DFT results

| Formula | Space group | Theory | Result | expt. |
|---|---|---|---|---|
| AuAsTe | #29 | r2SCAN+D4 | theoretical min. direct gap 0.72 eV | - |
| Fe7Nb4Ge6 | #229 | DFT-PBEsol | largest site-resolved magnetic moment 0.54 μB; volume magnetization μ_0M 0.13 T; abs((N_↑ − N_↓)/(N_↑ + N_↓)) at E_F 59 % | - |
| Bi2Pt4K | #166 | r2SCAN+rVV10 | V/N 23.0 Å³ per atom | - |
| PbCuFeS3 | Cc | DFT-r2SCAN | net spin moment 0.00 μB per atom | - |
| FeMn3H | #123 | DFT-r2SCAN | V/N 11.2 Å³ per atom | - |
| CrAl3O6 | #167 | r2SCAN+U | largest site-resolved magnetic moment 2.39 μB; volume magnetization μ_0M 0.00 T; energy by which FM order is favored over the best competing order -30 meV per magnetic atom | - |
| AgRhCsAs | #129 | DFT-PBE | ρ_calc 6.20 g/cm^3; E_hull (compound itself excluded from the hull) 42 meV atom⁻¹; energy of cohesion 3.33 eV atom⁻¹; DOS at the Fermi level 0.36 per eV per atom | - |
| marcasite-type RuTe2 | Pnnm | r2SCAN+rVV10 | ρ_calc 8.62 g/cm^3; E_hull (compound itself excluded from the hull) -413 meV atom⁻¹; energy of cohesion 4.31 eV atom⁻¹ | RuTe2 (pyrite, Pa-3): density 9.066 g/cm³ |
| Na3Li4Ca4Bi5 | I-4 | DFT-r2SCAN | net spin moment 0.00 μB per atom | - |
| TaInO3 | #146 | DFT-r2SCAN | ρ_calc 7.67 g/cm^3; E_hull (compound itself excluded from the hull) 49 meV atom⁻¹; energy of cohesion 6.22 eV atom⁻¹ | - |
| C15 V2Ta | #227 | DFT-r2SCAN | ρ_calc 10.50 g/cm^3; energy of cohesion 5.89 eV atom⁻¹; DOS at the Fermi level 1.716 per eV per atom | - |
| iron orthovanadate | #9 | r2SCAN+U | formation energy from the elements -2.01 eV atom⁻¹ | FeVO4 (P-1): formation enthalpy -277.72 kcal/mol (298 K) |
| NaOCN | Pnma | DFT-PBE | ρ_calc 1.33 g/cm^3; energy of cohesion 5.27 eV atom⁻¹ | - |
| SnCu2Br6 | #12 | r2SCAN+rVV10 | V/N 28.1 Å³ per atom | - |
| AgZr2Se4 | P-3m1 | r2SCAN+D4 | ρ_calc 5.59 g/cm^3; DOS at the Fermi level 0.42 per eV per atom | - |
| WLuO2 | #225 | DFT-r2SCAN | largest site-resolved magnetic moment 0.50 μB; volume magnetization μ_0M 0.20 T; abs((N_↑ − N_↓)/(N_↑ + N_↓)) at E_F 54 %; energy by which FM order is favored over the best competing order 29 meV per magnetic atom | - |
| NbS2Cl2 | #12 | DFT-HSE06 | theoretical min. direct gap 2.49 eV | - |
| AuYb | #62 | DFT-r2SCAN | formation energy from the elements -0.95 eV atom⁻¹ | - |
| CsCl-type potassium iodide | - | DFT-PBE | net spin moment 0.00 μB per atom | - |
| IrOs8Re | #160 | DFT-r2SCAN | net spin moment 0.00 μB per atom | - |
| AsTe | #11 | vdW-DF-cx | V/N 26.4 Å³ per atom | - |
| AuTl2AsSe4 | #121 | r2SCAN+rVV10 | formation energy from the elements -0.16 eV atom⁻¹ | - |
| Na2TeBr6 | #162 | DFT-HSE06 | theoretical min. direct gap 3.01 eV | - |
| Zn11Au6Na2 | #166 | DFT-r2SCAN | net spin moment 0.00 μB per atom | - |